Calculated properties

[r2SCAN with semicore states] amorphous InGaZnO4 (cooled at 270 K/ps), Zn atom (bonded to 4 O at 1.92 to 2.12 Å), defect-free, quenched sample 5 (remark: such values missed their lab check; a learned potential made the glass): ⁶⁷Zn NMR quadrupolar coupling parameter C_Q = 26.2 MHz